Simulation summary

Within LAK on r2SCAN geometries, MgZnO₂, Pmc2₁ phase, with 6.25% of Zn replaced by Ce (1.3 × 10^21 cm^-3) (ordered alloy, periodic dopants in charge state q = 0, undoped lattice parameters from r2SCAN, w/o SOC) (remark: not checked against measurements) is found to have a mean energy of the minority-spin Ce f level in the conduction band (above the valence band edge) of 5.67 eV, a bottom of the minority-spin Ce f level in the conduction band (above the valence band edge) of 4.85 eV, a top of the minority-spin Ce f level in the conduction band (above the valence band edge) of 6.88 eV, a filling of the minority-spin Ce f level in the conduction band of 0.0 % and a share on Ce of the minority-spin Ce f level in the conduction band of 80 %.